## tetragonal TaCrPt₂ (P4/mmm)
r²SCAN results
field gradient Vzz (Ta): -1.29 ×10²¹ V/m²
quadrupole coupling size (Ta): 98.7 MHz
highest NQR line (Ta): 21.1 MHz

## orthorhombic Ag₆AuSn (Pmm2)
r²SCAN results
field gradient Vzz (Au): 3.74 ×10²¹ V/m²
field gradient's asymmetry (Au): 0.33
quadrupole coupling size (Au): 49.5 MHz
highest NQR line (Au): 25.2 MHz

## Sr2Pt (C2/m)
r2SCAN+rVV10 results
field gradient Vzz (Pt): -16.0 ×10²¹ V/m²
field gradient's asymmetry (Pt): 0.45

## monoclinic Mn₂AuBr₈ (C2/m)
r2SCAN+U+rVV10 results
field gradient Vzz (Au): 4.03 ×10²¹ V/m²
field gradient's asymmetry (Au): 0.08

## Hf4AuAl3 (Pmm2)
r²SCAN results
field gradient Vzz (Au): 38.4 ×10²¹ V/m²
field gradient's asymmetry (Au): 0.00
quadrupole coupling size (Au): 507 MHz
highest NQR line (Au): 254 MHz

## rhombohedral RaHgO₂ (R3̄m)
r2SCAN+rVV10 results
field gradient Vzz (Hg): -78.6 ×10²¹ V/m²
field gradient's asymmetry (Hg): 0.00
quadrupole coupling size (Hg): 736 MHz
highest NQR line (Hg): 368 MHz

## tetragonal NiRh₆Pt (P4/mmm)
r²SCAN results
field gradient Vzz (Pt): -1.09 ×10²¹ V/m²
field gradient's asymmetry (Pt): 0.00

## hexagonal HfIrGa (P6̄2m)
r²SCAN results
field gradient Vzz (Hf): -11.3 ×10²¹ V/m²
field gradient's asymmetry (Hf): 0.68
quadrupole coupling size (Hf): 918 MHz
highest NQR line (Hf): 187 MHz

## monoclinic BaPt₂Sb₂ (C2/m)
r2SCAN+rVV10 results
field gradient Vzz (Pt): 17.8 ×10²¹ V/m²
field gradient's asymmetry (Pt): 0.77

## hexagonal LaPtSi (P6̄m2)
r²SCAN results
field gradient Vzz (Pt): 33.0 ×10²¹ V/m²
field gradient's asymmetry (Pt): 0.00

## HfTiAu6 (Pmm2)
r²SCAN results
field gradient Vzz (Hf): -0.81 ×10²¹ V/m²
field gradient's asymmetry (Hf): 0.31
quadrupole coupling size (Hf): 66.2 MHz

## Hf2AuZn16 (R3m)
r²SCAN results
field gradient Vzz (Au): -6.97 ×10²¹ V/m²
field gradient's asymmetry (Au): 0.00
quadrupole coupling size (Au): 92.2 MHz
highest NQR line (Au): 46.1 MHz

## YPt2Cu3 (Imm2)
r²SCAN results
field gradient Vzz (Pt): -33.3 ×10²¹ V/m²
field gradient's asymmetry (Pt): 0.14

## orthorhombic Hf₂TiIrAu₂Al₃ (Amm2)
r²SCAN results
field gradient Vzz (Au): -10.5 ×10²¹ V/m²
field gradient's asymmetry (Au): 0.83
quadrupole coupling size (Au): 139 MHz
highest NQR line (Au): 77.0 MHz

## rhombohedral HfNb₂Au₆ (R3̄m)
r²SCAN results
field gradient Vzz (Hf): 2.09 ×10²¹ V/m²
field gradient's asymmetry (Hf): 0.00
quadrupole coupling size (Hf): 170 MHz
highest NQR line (Hf): 36.5 MHz
field gradient Vzz (Nb): 0.82 ×10²¹ V/m²

## tetragonal YPt₂ZnAl (I4̄m2)
r²SCAN results
field gradient Vzz (Pt): -23.9 ×10²¹ V/m²
field gradient's asymmetry (Pt): 0.07

## tetragonal Ca₂PtZn₃Ga₄ (P4̄m2)
r²SCAN results
field gradient Vzz (Pt): -5.58 ×10²¹ V/m²
field gradient's asymmetry (Pt): 0.00

## Ir2AlB2 (I4/mmm)
r²SCAN results
field gradient Vzz (Ir): -13.1 ×10²¹ V/m²
field gradient's asymmetry (Ir): 0.00
quadrupole coupling size (Ir): 259 MHz
highest NQR line (Ir): 130 MHz

## monoclinic Ag₂AuZn₆ (C2/m)
r²SCAN results
field gradient Vzz (Au): 14.7 ×10²¹ V/m²
field gradient's asymmetry (Au): 0.34
quadrupole coupling size (Au): 194 MHz
highest NQR line (Au): 99.0 MHz

## Zr3Co2Au3 (P-62m)
r²SCAN results
field gradient Vzz (Au): 32.6 ×10²¹ V/m²
field gradient's asymmetry (Au): 0.23
quadrupole coupling size (Au): 431 MHz
highest NQR line (Au): 217 MHz

## rhombohedral Sc₄Ru₃Pt (R3̄m)
r²SCAN results
field gradient Vzz (Pt): -0.19 ×10²¹ V/m²
field gradient's asymmetry (Pt): 0.00

## V4Au2CN (P-3m1)
r²SCAN results
field gradient Vzz (Au): -21.0 ×10²¹ V/m²
field gradient's asymmetry (Au): 0.00
quadrupole coupling size (Au): 277 MHz
highest NQR line (Au): 139 MHz
field gradient Vzz (C): 0.01 ×10²¹ V/m²

## rhombohedral HgCdSe₂ (R3m)
r2SCAN+rVV10 results
field gradient Vzz (Hg): -0.48 ×10²¹ V/m²
field gradient's asymmetry (Hg): 0.00
quadrupole coupling size (Hg): 4.46 MHz
highest NQR line (Hg): 2.23 MHz

## triclinic C₆H₁₈FeHgN₄S₅Sb₂ (P1̄)
r2SCAN+rVV10 results
field gradient Vzz (Hg): 30.5 ×10²¹ V/m²
field gradient's asymmetry (Hg): 0.48
quadrupole coupling size (Hg): 285 MHz
highest NQR line (Hg): 148 MHz

## trigonal IrPt₂ (P3̄m1)
r²SCAN results
field gradient Vzz (Ir): 1.74 ×10²¹ V/m²
field gradient's asymmetry (Ir): 0.00
quadrupole coupling size (Ir): 34.4 MHz
highest NQR line (Ir): 17.2 MHz
field gradient Vzz (Pt): 3.17 ×10²¹ V/m²
field gradient's asymmetry (Pt): 0.00

## monoclinic TlHgGaCl₄ (C2/m)
r2SCAN+rVV10 results
field gradient Vzz (Hg): -2.61 ×10²¹ V/m²
field gradient's asymmetry (Hg): 0.41
quadrupole coupling size (Hg): 24.5 MHz
highest NQR line (Hg): 12.6 MHz

## TiPtBi (R-3m)
r2SCAN+rVV10 results
field gradient Vzz (Pt): 32.4 ×10²¹ V/m²
field gradient's asymmetry (Pt): 0.00

## Y3Mg2RhPt2Zn (Amm2)
r²SCAN results
field gradient Vzz (Pt): 18.6 ×10²¹ V/m²
field gradient's asymmetry (Pt): 0.54

## tetragonal IrCu₂Zn₅ (I4/mmm)
r²SCAN results
field gradient Vzz (Ir): -1.77 ×10²¹ V/m²
field gradient's asymmetry (Ir): 0.00
quadrupole coupling size (Ir): 35.0 MHz
highest NQR line (Ir): 17.5 MHz

## orthorhombic YIrAl (Pnma)
r²SCAN results
field gradient Vzz (Ir): 23.0 ×10²¹ V/m²
field gradient's asymmetry (Ir): 0.27
quadrupole coupling size (Ir): 453 MHz
highest NQR line (Ir): 229 MHz

## monoclinic Sr₆PtAg₂ (P2₁/c)
r²SCAN results
field gradient Vzz (Pt): -3.43 ×10²¹ V/m²
field gradient's asymmetry (Pt): 0.80

## Mg2NiIrAs2 (Ibam)
r²SCAN results
field gradient Vzz (Ir): -5.68 ×10²¹ V/m²
field gradient's asymmetry (Ir): 0.21
quadrupole coupling size (Ir): 112 MHz
highest NQR line (Ir): 56.5 MHz